[ωB97M-V/C-PCM//B3LYP-D4] the aqueous cleavage of the V-O bond of VO(OH)2-OVO(OH)2 (a cluster model of V2O5) by F⁻, 3 further explicit waters, etchant at 1 mol/L, a path on which the metal first binds the new group (remark: this method missed its lab check; includes the metal's uptake of water; the metal may hold too few waters; forms with a further bridge, which can be much lower, were left out): Gibbs energy of the reactant complex relative to the separated reactants (25 °C) = 0.7 kJ/mol, Gibbs energy of the first transition state relative to the separated reactants (V-F forms and H transfer, 25 °C) = 25.8 kJ/mol, Gibbs energy of the first intermediate relative to the separated reactants (with the bond whole and a new group other than water on the metal, 25 °C) = -14.5 kJ/mol, Gibbs energy of the second intermediate relative to the separated reactants (with the bond whole and a new group other than water on the metal, 25 °C) = -0.7 kJ/mol, Gibbs energy of the third transition state relative to the separated reactants (V-O breaks, 25 °C) = 18.0 kJ/mol, Gibbs energy of the product complex relative to the separated reactants (25 °C) = 6.7 kJ/mol
[LC-ωPBE-D3(BJ)/SMD//B3LYP-D4] the aqueous cleavage of the Ge-Si bond of GeH2(SiH3)-SiH3 (a cluster model of SiGe) by HF, 3 further explicit waters, etchant at 1 mol/L, direct path with no adduct (remark: this method missed its lab check): Gibbs energy of the reactant complex relative to the separated reactants (25 °C) = 28.7 kJ/mol, Gibbs energy of the transition state relative to the separated reactants (Ge-F forms, Ge-O forms, Ge-Si breaks and H transfer, 25 °C) = 180.8 kJ/mol, Gibbs energy of the product complex relative to the separated reactants (25 °C) = 26.2 kJ/mol
[ωB97M-V/SMD//B3LYP-D4] aqueous cleavage of the Zn-O bond of Zn(OH)(H2O)2-OSn(OH)3 (a cluster model of an oxide of In, Ga, Zn or Sn, such as IGZO or ITO) by HF with H3O⁺, pathway with the new ligand coordinating to the metal first, 3 additional explicit waters, preformed etchant complex at 1 mol/L (remark: this method missed its lab check; includes the metal's uptake of water; the metal may hold too few waters; forms with a further bridge, which can be much lower, were left out): Gibbs energy of the reactant complex relative to the separated reactants (25 °C) = -109.4 kJ/mol, Gibbs energy of the first transition state relative to the separated reactants (Zn-F forms, 25 °C) = -106.2 kJ/mol, Gibbs energy of the first intermediate relative to the separated reactants (with the bond whole and a new group other than water on the metal, 25 °C) = -129.1 kJ/mol, Gibbs energy of the second transition state relative to the separated reactants (H transfer, 25 °C) = -111.1 kJ/mol, Gibbs energy of the second intermediate relative to the separated reactants (with the bond whole and a new group other than water on the metal, 25 °C) = -126.1 kJ/mol, Gibbs energy of the product complex relative to the separated reactants (25 °C) = -114.9 kJ/mol
[PBE0-D3(BJ)/SMD//B3LYP-D4] the aqueous oxidation of the Ge-Si bond of Ge(OSiH3)3-SiH3 (a cluster model of SiGe under its native oxide) by HO2⁻, 3 further explicit waters, etchant at 1 mol/L, multistep oxidation (remark: this method missed its lab check): Gibbs energy of the reactant complex relative to the separated reactants (25 °C) = 25.9 kJ/mol, Gibbs energy of the first intermediate relative to the separated reactants (adduct, 25 °C) = -5.5 kJ/mol, Gibbs energy of the second transition state relative to the separated reactants (Si-O forms and Ge-O breaks, 25 °C) = 19.6 kJ/mol, Gibbs energy of the second intermediate relative to the separated reactants (with the bond whole, 25 °C) = 1.0 kJ/mol, Gibbs energy of the third intermediate relative to the separated reactants (with the bond broken and nothing in its place, 25 °C) = -56.3 kJ/mol, Gibbs energy of the fourth transition state relative to the separated reactants (Ge-O forms and O-O breaks, 25 °C) = -17.2 kJ/mol
[PBE0-D3(BJ)/SMD//B3LYP-D4] the aqueous cleavage of the In-O bond of In(OH)F(H2O)-OIn(OH)2(H2O) (a cluster model of In2O3) by F⁻, 3 further explicit waters, etchant at 1 mol/L, a path on which the metal first binds the new group (remark: this method missed its lab check; includes the metal's uptake of water; the metal may hold too few waters; forms with a further bridge, which can be much lower, were left out): Gibbs energy of the reactant complex relative to the separated reactants (25 °C) = -33.6 kJ/mol, Gibbs energy of the first transition state relative to the separated reactants (In-F forms, 25 °C) = -6.6 kJ/mol, Gibbs energy of the intermediate relative to the separated reactants (with the bond whole and a new group other than water on the metal, 25 °C) = -37.9 kJ/mol, Gibbs energy of the product complex relative to the separated reactants (25 °C) = -12.1 kJ/mol
[r²SCAN-D4/SMD//B3LYP-D4] Si–Si bond cleavage in the silicon cluster model SiH(SiH3)2-SiH3 by two HF molecules in aqueous solution, 3 additional explicit water molecules, 1 M preassociated etchant, associative pathway (remark: this method missed its lab check): Gibbs energy of the reactant complex relative to the separated reactants (25 °C) = 30.6 kJ/mol, Gibbs energy of the first transition state relative to the separated reactants (Si-F forms and 2 H transfers, 25 °C) = 118.0 kJ/mol, Gibbs energy of the intermediate relative to the separated reactants (adduct, 25 °C) = 98.5 kJ/mol, Gibbs energy of the second transition state relative to the separated reactants (Si-Si breaks and H transfer, 25 °C) = 133.3 kJ/mol, Gibbs energy of the product complex relative to the separated reactants (25 °C) = -23.7 kJ/mol
[ωB97M-V/SMD//B3LYP-D4] SiF3-OH(aq) hydrolysis via Si–O scission, associative reaction in pure water with 3 more waters included explicitly (remark: this method missed its lab check): Gibbs energy of the reactant complex relative to the separated reactants (25 °C) = 11.5 kJ/mol, Gibbs energy of the first transition state relative to the separated reactants (Si-O forms, 25 °C) = 13.8 kJ/mol, Gibbs energy of the first intermediate relative to the separated reactants (adduct, 25 °C) = 7.3 kJ/mol, Gibbs energy of the second intermediate relative to the separated reactants (adduct, 25 °C) = 8.6 kJ/mol, Gibbs energy of the third transition state relative to the separated reactants (H transfer, 25 °C) = 9.4 kJ/mol, Gibbs energy of the third intermediate relative to the separated reactants (adduct, 25 °C) = 9.2 kJ/mol
[r²SCAN-D4/SMD//B3LYP-D4] aqueous cleavage of the B-N bond of B(OH)2-NHBH2 (a cluster model of boron nitride) by water (helped by H3PO4), 3 additional explicit water molecules, 1 M etchant, associative mechanism (remark: this method missed its lab check): Gibbs energy of the reactant complex relative to the separated reactants (25 °C) = 18.0 kJ/mol, Gibbs energy of the first transition state relative to the separated reactants (B-O forms, 25 °C) = 58.5 kJ/mol, Gibbs energy of the first intermediate relative to the separated reactants (adduct, 25 °C) = 54.6 kJ/mol, Gibbs energy of the second transition state relative to the separated reactants (2 H transfers, 25 °C) = 65.9 kJ/mol, Gibbs energy of the second intermediate relative to the separated reactants (adduct, 25 °C) = 52.3 kJ/mol, Gibbs energy of the product complex relative to the separated reactants (25 °C) = -16.6 kJ/mol
[r²SCAN-D4/SMD//B3LYP-D4] F⁻-assisted reaction Si(OSiH3)2F-OSiH3 + H2O (aq, Si-O cleavage, SiO2 cluster model), 3 additional explicit water molecules, 1 M etchant, associative mechanism (remark: this method missed its lab check): Gibbs energy of the reactant complex relative to the separated reactants (25 °C) = 17.0 kJ/mol, Gibbs energy of the first transition state relative to the separated reactants (Si-O forms, 25 °C) = 44.2 kJ/mol, Gibbs energy of the first intermediate relative to the separated reactants (adduct, 25 °C) = 29.3 kJ/mol, Gibbs energy of the second transition state relative to the separated reactants (2 H transfers, 25 °C) = 33.7 kJ/mol, Gibbs energy of the second intermediate relative to the separated reactants (adduct, 25 °C) = 29.3 kJ/mol, Gibbs energy of the third transition state relative to the separated reactants (Si-O breaks and H transfer, 25 °C) = 40.6 kJ/mol
[ωB97M-V/SMD//B3LYP-D4] H3O⁺-mediated hydrolysis of the Si–O bond of the SiO_xN_y model cluster Si(NH2)3-OSiH3 in water, 3 additional explicit water molecules, 1 M etchant, associative mechanism (remark: this method missed its lab check): Gibbs energy of the reactant complex relative to the separated reactants (25 °C) = -17.9 kJ/mol, Gibbs energy of the first transition state relative to the separated reactants (Si-O forms, 25 °C) = 1.1 kJ/mol, Gibbs energy of the first intermediate relative to the separated reactants (adduct, 25 °C) = -24.4 kJ/mol, Gibbs energy of the second transition state relative to the separated reactants (3 H transfers, 25 °C) = 3.0 kJ/mol, Gibbs energy of the second intermediate relative to the separated reactants (adduct, 25 °C) = -78.4 kJ/mol, Gibbs energy of the third transition state relative to the separated reactants (Si-O forms and 2 H transfers, 25 °C) = -11.1 kJ/mol
[DLPNO-CCSD(T)/CBS//B3LYP-D4 plus ωB97M-V/SMD solvation] aqueous cleavage of the Si-H bond of Si(SiH3)(PH2)(OH)-H (a cluster model of silicon with phosphorus) by F⁻, 3 additional explicit water molecules, 1 M etchant, associative mechanism (remark: this method missed its lab check): Gibbs energy of the reactant complex relative to the separated reactants (25 °C) = 22.1 kJ/mol, Gibbs energy of the first transition state relative to the separated reactants (Si-F forms, 25 °C) = 47.1 kJ/mol, Gibbs energy of the first intermediate relative to the separated reactants (adduct, 25 °C) = 27.1 kJ/mol, Gibbs energy of the second intermediate relative to the separated reactants (with the bond broken and a new group on the center, 25 °C) = 92.0 kJ/mol, Gibbs energy of the third transition state relative to the separated reactants (2 H transfers, 25 °C) = 91.9 kJ/mol, Gibbs energy of the product complex relative to the separated reactants (25 °C) = -50.4 kJ/mol
[PBE0-D3(BJ)/SMD//B3LYP-D4] NH3-induced Ge-Ge bond breaking in Ge(GeH3)(OH)2-GeH3 (a germanium cluster model) in water, 3 extra explicit H2O, [etchant] = 1 M, direct route, no adduct (remark: this method missed its lab check): Gibbs energy of the reactant complex relative to the separated reactants (25 °C) = 14.9 kJ/mol, Gibbs energy of the first transition state relative to the separated reactants (Ge-N forms and Ge-Ge breaks, 25 °C) = 119.4 kJ/mol, Gibbs energy of the intermediate relative to the separated reactants (with the bond broken and a new group on the center, 25 °C) = 112.6 kJ/mol, Gibbs energy of the second transition state relative to the separated reactants (H transfer, 25 °C) = 122.7 kJ/mol, Gibbs energy of the product complex relative to the separated reactants (25 °C) = 37.5 kJ/mol
[PBE0-D3(BJ)/SMD//B3LYP-D4] aqueous cleavage of the Ti-N bond of Ti(NH2)3-NHTi(NH2)3 (a cluster model of a nitrogen-rich nitride of Ti) by H2O2 (keeping its O-O bond), 3 extra explicit H2O, [etchant] = 1 M, incoming ligand coordinates to the metal first (remark: this method missed its lab check; includes the metal's uptake of water; the metal may hold too few waters; forms with a further bridge, which can be much lower, were left out): Gibbs energy of the reactant complex relative to the separated reactants (25 °C) = -332.0 kJ/mol, Gibbs energy of the first intermediate relative to the separated reactants (with the bond whole and a new group other than water on the metal, 25 °C) = -351.8 kJ/mol, Gibbs energy of the second transition state relative to the separated reactants (H transfer, 25 °C) = -355.5 kJ/mol, Gibbs energy of the second intermediate relative to the separated reactants (with the bond whole and a new group other than water on the metal, 25 °C) = -384.3 kJ/mol, Gibbs energy of the third transition state relative to the separated reactants (Ti-N breaks, 25 °C) = -342.2 kJ/mol, Gibbs energy of the product complex relative to the separated reactants (25 °C) = -448.9 kJ/mol
[ωB97M-V/SMD//B3LYP-D4] the aqueous cleavage of the P-O bond of PO(OH)2-OSi(OH)3 (a cluster model of phosphosilicate glass) by HF, 3 further explicit waters, etchant at 1 mol/L, associative path (remark: this method missed its lab check): Gibbs energy of the reactant complex relative to the separated reactants (25 °C) = -1.4 kJ/mol, Gibbs energy of the first transition state relative to the separated reactants (P-F forms and H transfer, 25 °C) = 74.3 kJ/mol, Gibbs energy of the intermediate relative to the separated reactants (adduct, 25 °C) = 55.6 kJ/mol, Gibbs energy of the second transition state relative to the separated reactants (P-O breaks and 2 H transfers, 25 °C) = 104.6 kJ/mol, Gibbs energy of the product complex relative to the separated reactants (25 °C) = 4.8 kJ/mol
[PBE0-D3(BJ)/SMD//B3LYP-D4] aqueous cleavage of the B-N bond of B(OH)2-NHBH2 (a cluster model of boron nitride) by OH⁻, 3 additional explicit water molecules, 1 M etchant, associative mechanism (remark: this method missed its lab check): Gibbs energy of the reactant complex relative to the separated reactants (25 °C) = 4.5 kJ/mol, Gibbs energy of the first transition state relative to the separated reactants (B-O forms and H transfer, 25 °C) = 46.9 kJ/mol, Gibbs energy of the intermediate relative to the separated reactants (adduct, 25 °C) = -2.3 kJ/mol, Gibbs energy of the second transition state relative to the separated reactants (B-N breaks and H transfer, 25 °C) = 73.7 kJ/mol, Gibbs energy of the product complex relative to the separated reactants (25 °C) = -33.3 kJ/mol
[ωB97M-V/C-PCM//B3LYP-D4] Si–O bond cleavage in the low-k organosilicate cluster model Si(OSiH3)2(CH3)–OSiH3 by OH⁻ with N(CH3)4⁺ in aqueous solution, 3 additional explicit water molecules, 1 M preassociated etchant, associative pathway (remark: this method missed its lab check): Gibbs energy of the reactant complex relative to the separated reactants (25 °C) = 38.4 kJ/mol, Gibbs energy of the first transition state relative to the separated reactants (Si-O forms, 25 °C) = 51.6 kJ/mol, Gibbs energy of the intermediate relative to the separated reactants (adduct, 25 °C) = 9.9 kJ/mol, Gibbs energy of the second transition state relative to the separated reactants (Si-O breaks, 25 °C) = 29.2 kJ/mol, Gibbs energy of the product complex relative to the separated reactants (25 °C) = -17.7 kJ/mol
[ωB97M-V/SMD//B3LYP-D4] H2PO4⁻ attack on a Ga(OH)2(H2O)-NHGa(OH)2(H2O) cluster representing GaN with Ga–N bond rupture in aqueous medium, 3 extra explicit H2O, [etchant] = 1 M, incoming ligand coordinates to the metal first (remark: this method missed its lab check; includes the metal's uptake of water; the metal may hold too few waters; forms with a further bridge, which can be much lower, were left out): Gibbs energy of the reactant complex relative to the separated reactants (25 °C) = -15.5 kJ/mol, Gibbs energy of the first transition state relative to the separated reactants (Ga-O forms, 25 °C) = 7.3 kJ/mol, Gibbs energy of the intermediate relative to the separated reactants (with the bond whole and a new group other than water on the metal, 25 °C) = -38.5 kJ/mol, Gibbs energy of the second transition state relative to the separated reactants (Ga-N breaks, 25 °C) = 18.4 kJ/mol, Gibbs energy of the product complex relative to the separated reactants (25 °C) = -37.9 kJ/mol
[ωB97M-V/C-PCM//B3LYP-D4] aqueous oxidation of the Ge-Si bond of Ge(SiH3)(OH)2-SiH3 (a cluster model of SiGe) by peracetic acid with HF, +3 explicit H2O, [preassociated etchant] = 1 M, stepwise oxidation (remark: this method missed its lab check): Gibbs energy of the reactant complex relative to the separated reactants (25 °C) = 22.4 kJ/mol, Gibbs energy of the first transition state relative to the separated reactants (Si-O forms, 25 °C) = 84.8 kJ/mol, Gibbs energy of the intermediate relative to the separated reactants (with the bond whole, 25 °C) = 67.0 kJ/mol, Gibbs energy of the second transition state relative to the separated reactants (Ge-O forms, Ge-Si breaks, O-O breaks and H transfer, 25 °C) = 74.9 kJ/mol, Gibbs energy of the product complex relative to the separated reactants (25 °C) = -448.6 kJ/mol
[ωB97M-V/SMD//B3LYP-D4] the aqueous cleavage of the Si-Si bond of Si(OH)3-SiH3 (a cluster model of silicon) by F⁻, 4 further explicit waters, etchant at 1 mol/L, associative path (remark: this method missed its lab check): Gibbs energy of the reactant complex relative to the separated reactants (25 °C) = 9.3 kJ/mol, Gibbs energy of the first transition state relative to the separated reactants (Si-F forms, 25 °C) = 38.5 kJ/mol, Gibbs energy of the first intermediate relative to the separated reactants (adduct, 25 °C) = 21.2 kJ/mol, Gibbs energy of the second transition state relative to the separated reactants (Si-Si breaks, 25 °C) = 41.1 kJ/mol, Gibbs energy of the second intermediate relative to the separated reactants (with the bond broken and a new group on the center, 25 °C) = 14.6 kJ/mol, Gibbs energy of the third transition state relative to the separated reactants (H transfer, 25 °C) = 16.1 kJ/mol
[LC-ωPBE-D3(BJ)/SMD//B3LYP-D4] hydrolytic scission of the Si–O linkage of Si(NH2)3-OSiH3, a molecular model of silicon oxynitride, facilitated by H3PO4 in aqueous medium, 3 additional explicit water molecules, 1 M etchant, associative mechanism (remark: this method missed its lab check): Gibbs energy of the reactant complex relative to the separated reactants (25 °C) = -15.7 kJ/mol, Gibbs energy of the first transition state relative to the separated reactants (Si-O forms, 25 °C) = 10.4 kJ/mol, Gibbs energy of the first intermediate relative to the separated reactants (adduct, 25 °C) = -14.7 kJ/mol, Gibbs energy of the second transition state relative to the separated reactants (H transfer, 25 °C) = -5.4 kJ/mol, Gibbs energy of the second intermediate relative to the separated reactants (adduct, 25 °C) = -7.2 kJ/mol, Gibbs energy of the third intermediate relative to the separated reactants (adduct, 25 °C) = -71.0 kJ/mol
[r²SCAN-D4/SMD//B3LYP-D4] the aqueous cleavage of the Si-O bond of Si(OH)3-OSi(OH)3 (a cluster model of SiO2) by water, 2 further explicit waters, in pure water, associative path (remark: this method missed its lab check): Gibbs energy of the reactant complex relative to the separated reactants (25 °C) = -7.8 kJ/mol, Gibbs energy of the first intermediate relative to the separated reactants (adduct, 25 °C) = 49.9 kJ/mol, Gibbs energy of the second intermediate relative to the separated reactants (adduct, 25 °C) = 74.7 kJ/mol, Gibbs energy of the third transition state relative to the separated reactants (Si-O breaks and H transfer, 25 °C) = 74.7 kJ/mol, Gibbs energy of the product complex relative to the separated reactants (25 °C) = 10.4 kJ/mol
[PBE0-D3(BJ)/SMD//B3LYP-D4] aluminum silicate model compound Si(OH)3-OAl(OH)2(H2O) undergoing Si–O rupture through acidic hydrolysis with H3O⁺ in aqueous medium, 3 additional explicit water molecules, 1 M etchant, associative mechanism (remark: this method missed its lab check; includes the metal's uptake of water; the metal may hold too few waters; forms with a further bridge, which can be much lower, were left out): Gibbs energy of the reactant complex relative to the separated reactants (25 °C) = -21.6 kJ/mol, Gibbs energy of the first intermediate relative to the separated reactants (adduct, 25 °C) = 47.7 kJ/mol, Gibbs energy of the second transition state relative to the separated reactants (H transfer, 25 °C) = 59.7 kJ/mol, Gibbs energy of the second intermediate relative to the separated reactants (adduct, 25 °C) = 47.9 kJ/mol, Gibbs energy of the third transition state relative to the separated reactants (Si-O breaks, 25 °C) = 52.3 kJ/mol, Gibbs energy of the product complex relative to the separated reactants (25 °C) = 0.0 kJ/mol
[ωB97M-V/C-PCM//B3LYP-D4] HF2⁻ attack on a Ge(SiH3)3-SiH3 cluster representing SiGe with Ge–Si bond rupture in aqueous medium, 3 extra explicit H2O, [etchant] = 1 M, direct route, no adduct (remark: this method missed its lab check): Gibbs energy of the reactant complex relative to the separated reactants (25 °C) = 37.3 kJ/mol, Gibbs energy of the transition state relative to the separated reactants (Si-F forms, Ge-F forms, Ge-Si breaks and H transfer, 25 °C) = 185.1 kJ/mol, Gibbs energy of the product complex relative to the separated reactants (25 °C) = 42.8 kJ/mol
[ωB97M-V/C-PCM//B3LYP-D4] aqueous Ge–Si oxidation reaction between H2SO5 and the Ge(SiH3)(OH)2–SiH3 molecular cluster model of SiGe, +3 explicit H2O, [preassociated etchant] = 1 M, stepwise oxidation (remark: this method missed its lab check): Gibbs energy of the reactant complex relative to the separated reactants (25 °C) = 4.4 kJ/mol, Gibbs energy of the first transition state relative to the separated reactants (Ge-O forms and H transfer, 25 °C) = 32.2 kJ/mol, Gibbs energy of the intermediate relative to the separated reactants (adduct, 25 °C) = 4.1 kJ/mol, Gibbs energy of the second transition state relative to the separated reactants (Si-O forms, Ge-Si breaks, O-O breaks and H transfer, 25 °C) = 93.7 kJ/mol, Gibbs energy of the product complex relative to the separated reactants (25 °C) = -457.9 kJ/mol